Simulation summary

## low-density a-InGaZnO4 model with ρ = 5.53 g·cm⁻³, 96 O atoms, no defects, quench #6
r2SCAN with semicore states results
remark: such values missed their lab check; a learned potential made the glass
avg. ¹⁷O QCC magnitude (C_Q, all sites): 4.01 MHz
average magnitude of C_Q(¹⁷O) for the 56 O atoms bonded to 3 metals: 4.96 MHz
average magnitude of C_Q(¹⁷O) for the 39 O atoms bonded to 4 metals: 2.62 MHz